Relaxed structures from a DFT study of SiMe3(NHSiMe3) adsorbed on GaN(0001), with OH on three in four of the top Ga atoms and H2O on the rest

They can include metastable forms and reference structures, such as a clean host or a free molecule. Learned potentials proposed many of the starting structures, and made any amorphous part.

A slab (C6Ga48H43N49O12Si2), relaxed in r2SCAN+rVV10 with the first 57 atoms held:
160
Lattice="11.0056 0 0 -5.5028 9.5311 0 0 0 36" pbc="T T F"
H 1.828 0.011 5
H -0.904 1.588 5.001
H 1.827 3.166 5.001
H 7.331 3.188 5
H 4.599 4.765 5.001
H 7.33 6.343 5
H 1.828 6.365 5.001
H -0.904 7.942 5.001
H 1.827 9.52 5.001
N 7.339 0.003 6.021
N 4.586 1.588 5.954
N 10.085 1.588 6.021
N 1.836 3.18 6.021
N 7.339 3.174 6.02
N -0.917 4.766 5.954
N 4.582 4.765 6.021
N -3.667 6.357 6.02
N 1.836 6.351 6.021
N -0.921 7.942 6.021
N 4.586 7.942 5.954
N -3.667 9.528 6.02
Ga 3.708 0.068 6.604
Ga 0.917 1.588 6.64
Ga 6.341 1.589 6.604
Ga 3.708 3.109 6.604
Ga -1.795 3.245 6.604
Ga 0.839 4.766 6.604
Ga 6.42 4.765 6.64
Ga -1.795 6.286 6.604
Ga 3.708 6.422 6.604
Ga 0.917 7.942 6.64
Ga 6.342 7.943 6.604
Ga 3.708 9.463 6.603
N 3.668 0 8.56
N 9.171 0 8.56
N 0.917 1.589 8.56
N 6.42 1.589 8.56
N -1.834 3.177 8.56
N 3.668 3.177 8.56
N 0.917 4.766 8.56
N 6.42 4.766 8.56
N -1.834 6.354 8.56
N 3.668 6.354 8.56
N -4.586 7.943 8.56
N 0.917 7.943 8.56
Ga 1.834 0 9.198
Ga 7.337 0 9.198
Ga -0.917 1.589 9.198
Ga 4.586 1.589 9.198
Ga 1.834 3.177 9.198
Ga 7.337 3.177 9.198
Ga -0.917 4.766 9.198
Ga 4.586 4.766 9.198
Ga -3.668 6.354 9.198
Ga 1.834 6.354 9.198
Ga -0.917 7.943 9.198
Ga 4.586 7.943 9.198
N -0.913 1.603 11.133
N 1.836 3.171 11.144
N 7.333 3.163 11.142
N -0.917 4.773 11.144
N 4.586 4.77 11.14
N 7.341 6.342 11.133
N 1.828 6.354 11.141
N -0.913 7.943 11.145
N 4.586 7.954 11.136
N -3.668 9.527 11.133
N 1.826 9.525 11.148
N 4.588 1.59 11.153
Ga 9.17 0.021 11.772
Ga 0.916 1.577 11.783
Ga 6.419 1.579 11.82
Ga -1.837 3.189 11.793
Ga 3.672 3.179 11.783
Ga 0.914 4.762 11.789
Ga 6.427 4.755 11.78
Ga -1.835 6.36 11.804
Ga 3.664 6.368 11.765
Ga -4.578 7.932 11.768
Ga 0.914 7.936 11.815
Ga -1.837 9.529 11.793
N 3.657 -0.001 13.729
N 9.184 0.041 13.706
N 0.924 1.569 13.718
N -1.843 3.2 13.727
N 3.675 3.198 13.748
N 0.922 4.748 13.737
N 6.42 4.74 13.71
N 3.674 6.387 13.71
N 6.427 7.92 13.701
N 6.415 1.561 13.788
N -1.848 6.365 13.75
N 0.917 7.918 13.764
Ga 1.829 3.158 14.305
Ga 4.599 4.794 14.284
Ga 4.6 7.979 14.265
Ga -0.909 1.628 14.373
Ga 4.568 1.578 14.383
Ga 7.344 3.166 14.402
Ga -0.925 4.778 14.391
Ga 1.846 6.333 14.393
Ga 7.324 6.337 14.38
Ga -0.93 7.949 14.404
Ga -3.673 9.509 14.377
Ga 1.86 9.5 14.395
O 4.269 1.705 16.206
O -0.653 1.871 16.177
O 1.961 2.849 16.22
O 7.468 3.25 16.232
O -0.816 5.057 16.195
O 4.632 5.072 16.2
O 2.201 6.118 16.19
O 6.983 6.252 16.199
O -0.975 8.217 16.217
O 4.673 8.213 16.185
O 2.275 9.32 16.184
O -3.965 9.396 16.2
H 2.836 2.328 16.384
H 3.774 5.539 16.438
H 5.46 5.631 16.389
H 3.832 8.712 16.421
H 5.52 8.735 16.393
H 1.186 2.312 16.51
H 4.356 0.833 16.623
H 9.516 2.016 16.643
H 6.672 2.896 16.65
H 7.484 5.503 16.558
H 1.457 5.696 16.641
H -3.327 8.782 16.593
H -0.853 4.216 16.667
H -0.933 7.381 16.7
H 1.603 8.823 16.668
H 6.701 1.194 17.825
H 0.611 4.138 18.195
H -1.917 6.155 18.183
H 8.273 3.538 18.317
H 9.641 0.442 18.481
C 6.482 1.37 18.881
H 5.738 2.167 18.955
H 6.027 0.456 19.273
N 8.607 3.329 19.255
C 0.503 4.084 19.28
C -1.738 6.169 19.261
C 9.321 0.448 19.526
H -0.958 6.909 19.462
H 0.798 3.075 19.583
H 1.225 4.783 19.714
H -2.657 6.507 19.746
Si 8.044 1.787 19.822
H 3.434 8.984 19.768
Si -1.241 4.468 19.86
H 10.215 0.613 20.135
C 7.638 1.825 21.647
C -1.198 4.442 21.728
H 7.171 0.876 21.927
H 6.932 2.624 21.882
H -0.78 3.513 22.12
H -0.557 5.255 22.079
H -2.187 4.581 22.168
H 8.515 1.955 22.281

A slab (C6Ga48H43N49O12Si2), relaxed in r2SCAN+rVV10 with the first 57 atoms held:
160
Lattice="11.0056 0 0 -5.5028 9.5311 0 0 0 36" pbc="T T F"
H 1.828 0.011 5
H -0.904 1.588 5.001
H 1.827 3.166 5.001
H 7.331 3.188 5
H 4.599 4.765 5.001
H 7.33 6.343 5
H 1.828 6.365 5.001
H -0.904 7.942 5.001
H 1.827 9.52 5.001
N 7.339 0.003 6.021
N 4.586 1.588 5.954
N 10.085 1.588 6.021
N 1.836 3.18 6.021
N 7.339 3.174 6.02
N -0.917 4.766 5.954
N 4.582 4.765 6.021
N -3.667 6.357 6.02
N 1.836 6.351 6.021
N -0.921 7.942 6.021
N 4.586 7.942 5.954
N -3.667 9.528 6.02
Ga 3.708 0.068 6.604
Ga 0.917 1.588 6.64
Ga 6.341 1.589 6.604
Ga 3.708 3.109 6.604
Ga -1.795 3.245 6.604
Ga 0.839 4.766 6.604
Ga 6.42 4.765 6.64
Ga -1.795 6.286 6.604
Ga 3.708 6.422 6.604
Ga 0.917 7.942 6.64
Ga 6.342 7.943 6.604
Ga 3.708 9.463 6.603
N 3.668 0 8.56
N 9.171 0 8.56
N 0.917 1.589 8.56
N 6.42 1.589 8.56
N -1.834 3.177 8.56
N 3.668 3.177 8.56
N 0.917 4.766 8.56
N 6.42 4.766 8.56
N -1.834 6.354 8.56
N 3.668 6.354 8.56
N -4.586 7.943 8.56
N 0.917 7.943 8.56
Ga 1.834 0 9.198
Ga 7.337 0 9.198
Ga -0.917 1.589 9.198
Ga 4.586 1.589 9.198
Ga 1.834 3.177 9.198
Ga 7.337 3.177 9.198
Ga -0.917 4.766 9.198
Ga 4.586 4.766 9.198
Ga -3.668 6.354 9.198
Ga 1.834 6.354 9.198
Ga -0.917 7.943 9.198
Ga 4.586 7.943 9.198
N -0.913 1.604 11.133
N 1.837 3.172 11.144
N 7.334 3.164 11.141
N -0.917 4.775 11.144
N 4.586 4.771 11.14
N 7.341 6.343 11.134
N 1.829 6.355 11.141
N -0.913 7.944 11.145
N 4.586 7.955 11.136
N -3.667 9.528 11.133
N 1.827 9.527 11.148
N 4.589 1.591 11.153
Ga 9.171 0.022 11.772
Ga 0.917 1.577 11.783
Ga 6.42 1.581 11.82
Ga -1.836 3.19 11.791
Ga 3.673 3.18 11.783
Ga 0.915 4.763 11.789
Ga 6.428 4.755 11.78
Ga -1.835 6.361 11.804
Ga 3.665 6.369 11.765
Ga -4.578 7.933 11.769
Ga 0.915 7.938 11.814
Ga -1.836 9.53 11.793
N 3.657 0.002 13.729
N 9.185 0.043 13.707
N 0.925 1.57 13.718
N -1.842 3.202 13.725
N 3.676 3.199 13.749
N 0.924 4.75 13.738
N 6.421 4.741 13.71
N 3.675 6.388 13.71
N 6.427 7.922 13.703
N 6.416 1.565 13.789
N -1.847 6.368 13.751
N 0.919 7.92 13.763
Ga 1.83 3.159 14.305
Ga 4.6 4.795 14.284
Ga 4.6 7.981 14.267
Ga -0.907 1.63 14.371
Ga 4.569 1.58 14.385
Ga 7.347 3.168 14.402
Ga -0.924 4.779 14.391
Ga 1.847 6.335 14.392
Ga 7.324 6.339 14.38
Ga -0.928 7.952 14.403
Ga -3.672 9.51 14.377
Ga 1.861 9.503 14.396
O 4.273 1.702 16.209
O -0.656 1.875 16.176
O 1.963 2.848 16.221
O 7.49 3.259 16.23
O -0.815 5.061 16.194
O 4.628 5.073 16.2
O 2.206 6.127 16.189
O 6.984 6.248 16.199
O -0.961 8.235 16.214
O 4.669 8.221 16.188
O 2.268 9.331 16.188
O -3.968 9.4 16.199
H 2.837 2.327 16.386
H 3.769 5.542 16.435
H 5.455 5.633 16.39
H 3.828 8.722 16.423
H 5.515 8.743 16.395
H 1.188 2.312 16.51
H 7.474 5.486 16.548
H 4.356 0.824 16.616
H 9.511 2.045 16.628
H 1.461 5.713 16.648
H -3.332 8.787 16.597
H 6.712 2.885 16.663
H -0.843 4.221 16.668
H -0.919 7.406 16.708
H 1.592 8.834 16.666
H 6.841 1.222 17.897
H -1.968 6.287 18.117
H 0.684 4.278 18.152
H 8.357 3.674 18.307
H 9.774 0.574 18.519
C 6.626 1.474 18.937
H 5.881 2.275 18.959
N 8.716 3.488 19.24
C 0.591 4.321 19.239
C -1.718 6.345 19.179
H -0.941 7.105 19.303
H 6.17 0.592 19.396
C 9.486 0.625 19.572
H 0.934 3.357 19.627
H 1.287 5.085 19.599
H -2.61 6.688 19.708
Si 8.189 1.95 19.849
Si -1.162 4.675 19.812
H 3.626 9.168 19.875
H 10.394 0.837 20.145
C 7.806 2.024 21.678
C -1.105 4.704 21.679
H 7.087 2.815 21.905
H 7.363 1.073 21.988
H -0.484 5.545 21.999
H -0.659 3.799 22.097
H -2.094 4.831 22.123
H 8.69 2.186 22.296

A slab (C6Ga48H43N49O12Si2), relaxed in r2SCAN+rVV10 with the first 57 atoms held:
160
Lattice="11.0056 0 0 -5.5028 9.5311 0 0 0 36" pbc="T T F"
H 1.828 0.011 5
H -0.904 1.588 5.001
H 1.827 3.166 5.001
H 7.331 3.188 5
H 4.599 4.765 5.001
H 7.33 6.343 5
H 1.828 6.365 5.001
H -0.904 7.942 5.001
H 1.827 9.52 5.001
N 7.339 0.003 6.021
N 4.586 1.588 5.954
N 10.085 1.588 6.021
N 1.836 3.18 6.021
N 7.339 3.174 6.02
N -0.917 4.766 5.954
N 4.582 4.765 6.021
N -3.667 6.357 6.02
N 1.836 6.351 6.021
N -0.921 7.942 6.021
N 4.586 7.942 5.954
N -3.667 9.528 6.02
Ga 3.708 0.068 6.604
Ga 0.917 1.588 6.64
Ga 6.341 1.589 6.604
Ga 3.708 3.109 6.604
Ga -1.795 3.245 6.604
Ga 0.839 4.766 6.604
Ga 6.42 4.765 6.64
Ga -1.795 6.286 6.604
Ga 3.708 6.422 6.604
Ga 0.917 7.942 6.64
Ga 6.342 7.943 6.604
Ga 3.708 9.463 6.603
N 3.668 0 8.56
N 9.171 0 8.56
N 0.917 1.589 8.56
N 6.42 1.589 8.56
N -1.834 3.177 8.56
N 3.668 3.177 8.56
N 0.917 4.766 8.56
N 6.42 4.766 8.56
N -1.834 6.354 8.56
N 3.668 6.354 8.56
N -4.586 7.943 8.56
N 0.917 7.943 8.56
Ga 1.834 0 9.198
Ga 7.337 0 9.198
Ga -0.917 1.589 9.198
Ga 4.586 1.589 9.198
Ga 1.834 3.177 9.198
Ga 7.337 3.177 9.198
Ga -0.917 4.766 9.198
Ga 4.586 4.766 9.198
Ga -3.668 6.354 9.198
Ga 1.834 6.354 9.198
Ga -0.917 7.943 9.198
Ga 4.586 7.943 9.198
N -0.912 1.601 11.133
N 1.836 3.173 11.143
N 7.338 3.163 11.145
N -0.917 4.774 11.142
N 4.585 4.769 11.14
N 7.338 6.341 11.133
N 1.828 6.356 11.14
N -0.914 7.942 11.144
N 4.584 7.955 11.135
N -3.666 9.527 11.131
N 4.591 1.591 11.154
N 1.824 9.528 11.152
Ga 9.169 0.022 11.774
Ga 0.918 1.576 11.781
Ga 6.419 1.583 11.827
Ga -1.829 3.189 11.794
Ga 3.671 3.178 11.784
Ga 0.913 4.765 11.787
Ga 6.426 4.753 11.779
Ga -1.837 6.358 11.802
Ga 3.663 6.368 11.764
Ga -4.58 7.932 11.765
Ga 0.912 7.937 11.815
Ga -1.835 9.529 11.792
N 3.66 -0.001 13.726
N 9.181 0.04 13.71
N 0.929 1.568 13.714
N -1.825 3.199 13.73
N 3.671 3.198 13.749
N 6.417 4.734 13.71
N 0.921 4.756 13.733
N -1.853 6.359 13.745
N 3.674 6.387 13.708
N 6.423 7.921 13.696
N 6.416 1.572 13.805
N 0.913 7.919 13.765
Ga 1.825 3.165 14.301
Ga 4.596 4.792 14.286
Ga 4.598 7.978 14.263
Ga -0.898 1.621 14.377
Ga 4.561 1.58 14.396
Ga 7.358 3.171 14.397
Ga -0.915 4.782 14.403
Ga 1.847 6.337 14.39
Ga 7.317 6.338 14.373
Ga -0.938 7.945 14.403
Ga -3.67 9.508 14.368
Ga 1.855 9.501 14.398
O 4.228 1.687 16.209
O -0.638 1.785 16.196
O 1.903 2.885 16.222
O 7.665 3.374 16.203
O -0.678 5.071 16.199
O 4.574 5.067 16.202
O 2.183 6.103 16.19
O 6.966 6.231 16.184
O -1.019 8.186 16.219
O 4.66 8.2 16.189
O 2.238 9.326 16.19
O -3.962 9.364 16.188
H 2.742 2.336 16.408
H 3.691 5.523 16.414
H 5.372 5.647 16.406
H 3.836 8.713 16.436
H 5.513 8.704 16.403
H 1.081 2.392 16.481
H 7.372 5.408 16.506
H 4.309 0.811 16.618
H 9.584 2.204 16.582
H 1.442 5.646 16.615
H -3.296 8.767 16.564
H -1.303 4.566 16.732
H -0.952 7.327 16.659
H 1.548 8.851 16.671
H 7.026 2.939 16.78
H 8.002 1.326 17.927
H 2.52 0.872 18.221
H -4.113 7.404 18.273
H -0.26 0.791 18.41
H 2.856 7.861 18.614
C 8.036 1.596 18.985
H 8.456 2.601 19.084
C 2.568 0.787 19.308
N 10.676 0.429 19.358
H 7.005 1.626 19.352
C -4.114 7.502 19.361
H 3.536 0.347 19.564
H 2.534 1.796 19.726
H 6.087 6.865 19.74
H -3.169 7.091 19.732
C 2.8 8.167 19.663
Si 9.043 0.339 19.934
Si -4.35 9.269 19.937
H 1.749 8.133 19.966
H 3.332 7.412 20.248
C 8.932 0.738 21.757
C -4.324 9.245 21.806
H 7.88 0.808 22.044
H 9.403 1.698 21.982
H -3.328 8.943 22.142
H 0.964 0.693 22.238
H 5.973 8.527 22.224
H 3.891 9.513 22.392

A slab (C6Ga48H43N49O12Si2), relaxed in r2SCAN+rVV10 with the first 57 atoms held:
160
Lattice="11.0056 0 0 -5.5028 9.5311 0 0 0 36" pbc="T T F"
H 1.828 0.011 5
H -0.904 1.588 5.001
H 1.827 3.166 5.001
H 7.331 3.188 5
H 4.599 4.765 5.001
H 7.33 6.343 5
H 1.828 6.365 5.001
H -0.904 7.942 5.001
H 1.827 9.52 5.001
N 7.339 0.003 6.021
N 4.586 1.588 5.954
N 10.085 1.588 6.021
N 1.836 3.18 6.021
N 7.339 3.174 6.02
N -0.917 4.766 5.954
N 4.582 4.765 6.021
N -3.667 6.357 6.02
N 1.836 6.351 6.021
N -0.921 7.942 6.021
N 4.586 7.942 5.954
N -3.667 9.528 6.02
Ga 3.708 0.068 6.604
Ga 0.917 1.588 6.64
Ga 6.341 1.589 6.604
Ga 3.708 3.109 6.604
Ga -1.795 3.245 6.604
Ga 0.839 4.766 6.604
Ga 6.42 4.765 6.64
Ga -1.795 6.286 6.604
Ga 3.708 6.422 6.604
Ga 0.917 7.942 6.64
Ga 6.342 7.943 6.604
Ga 3.708 9.463 6.603
N 3.668 0 8.56
N 9.171 0 8.56
N 0.917 1.589 8.56
N 6.42 1.589 8.56
N -1.834 3.177 8.56
N 3.668 3.177 8.56
N 0.917 4.766 8.56
N 6.42 4.766 8.56
N -1.834 6.354 8.56
N 3.668 6.354 8.56
N -4.586 7.943 8.56
N 0.917 7.943 8.56
Ga 1.834 0 9.198
Ga 7.337 0 9.198
Ga -0.917 1.589 9.198
Ga 4.586 1.589 9.198
Ga 1.834 3.177 9.198
Ga 7.337 3.177 9.198
Ga -0.917 4.766 9.198
Ga 4.586 4.766 9.198
Ga -3.668 6.354 9.198
Ga 1.834 6.354 9.198
Ga -0.917 7.943 9.198
Ga 4.586 7.943 9.198
N -0.911 1.601 11.132
N 1.835 3.173 11.143
N 7.336 3.163 11.146
N -0.917 4.775 11.14
N 4.584 4.769 11.141
N 7.337 6.34 11.132
N 1.829 6.356 11.14
N -0.914 7.942 11.144
N 4.584 7.955 11.135
N -3.663 9.526 11.131
N 7.326 0 11.152
N 4.591 1.591 11.158
Ga 9.168 0.022 11.771
Ga 0.92 1.576 11.779
Ga 6.419 1.584 11.834
Ga -1.83 3.19 11.791
Ga 3.67 3.178 11.787
Ga 0.913 4.765 11.786
Ga 6.424 4.752 11.78
Ga -1.839 6.357 11.8
Ga 3.664 6.369 11.765
Ga -4.58 7.934 11.764
Ga 0.914 7.938 11.811
Ga -1.833 9.528 11.796
N 9.18 0.042 13.706
N 0.933 1.566 13.71
N -1.826 3.201 13.724
N 6.413 4.733 13.712
N 0.919 4.757 13.732
N -1.858 6.358 13.741
N 3.674 6.389 13.71
N 6.422 7.924 13.694
N -1.838 9.527 13.734
N 6.415 1.574 13.82
N 3.667 3.198 13.752
N 0.916 7.921 13.758
Ga 1.82 3.165 14.305
Ga 4.593 4.791 14.287
Ga 4.599 7.982 14.267
Ga -0.899 1.624 14.364
Ga 4.557 1.582 14.407
Ga 7.361 3.176 14.405
Ga -0.918 4.782 14.4
Ga 1.845 6.338 14.386
Ga 7.312 6.34 14.37
Ga -0.932 7.94 14.398
Ga -3.668 9.508 14.372
Ga 1.858 9.498 14.401
O 4.174 1.719 16.207
O -0.624 1.785 16.175
O 1.843 2.892 16.224
O 7.695 3.411 16.202
O -0.677 5.081 16.196
O 4.565 5.078 16.204
O 2.165 6.125 16.192
O 6.947 6.233 16.18
O -0.964 8.068 16.23
O 4.675 8.224 16.189
O 2.232 9.296 16.197
O -3.941 9.355 16.193
H 2.672 2.337 16.418
H 3.685 5.536 16.413
H 5.364 5.662 16.399
H 3.853 8.743 16.43
H 5.533 8.729 16.393
H 1.004 2.398 16.455
H 7.343 5.399 16.49
H 9.602 2.177 16.592
H 1.426 5.653 16.607
H -0.905 7.158 16.57
H -3.307 8.719 16.559
H 1.616 8.677 16.61
H 4.284 0.886 16.684
H -1.332 4.616 16.729
H 7.07 2.991 16.808
H 6.749 1.325 17.714
H -2.59 6.698 18.045
H -0.674 8.758 18.253
H 5.616 2.426 18.537
C 6.471 1.762 18.678
H -3.897 9.444 18.752
H 7.322 2.345 19.043
H 2.383 8.403 19.024
C -2.354 6.552 19.102
H -1.453 5.938 19.175
N -0.756 8.988 19.242
H -3.185 5.992 19.541
C -3.677 9.211 19.798
Si 6.082 0.364 19.863
Si -2.115 8.193 19.971
C 2.118 8.834 19.994
H -4.543 8.688 20.212
H 1.926 0.631 20.329
H 2.98 9.412 20.341
H 1.968 8.005 20.69
C 5.677 1.081 21.54
H 4.706 1.581 21.545
H 6.432 1.828 21.799
C -1.821 7.873 21.79
H -0.855 7.397 21.973
H -2.596 7.197 22.161
H 5.677 0.33 22.33
H -1.871 8.783 22.39
